First-principles data

* PtS2 (space group Fd-3m, #227): HSE12 computed band gap 2.38 eV [measured: PtS2 (P-3m1): band gap 0.95 eV (layer-type structure)]
* Co4Si (space group I4/m, #87), ε_[001] = -0.5%, uniaxial: HSE06 magnetization M 1.38 μB/atom